DFT results

Formula  Functional  Aluminum-carbon distance in the activated complex (bond being broken) [angstrom]  Magnitude of the imaginary frequency at the transition state in the rigid-slab approximation [cm-1]  net charge on the adsorbate at the saddle point (Bader partitioning) [e]  ZPE correction to E_a,fwd [eV]
reaction Al(CH3CH(CH2)CH3)2(EtCp)* → Al(CH3CH(CH2)CH3)(EtCp)* + CH3CH(CH2)CH3* on Al/Ru-terminated RuAl(110)  rev-vdW-DF2  2.99  87  -0.21  0.00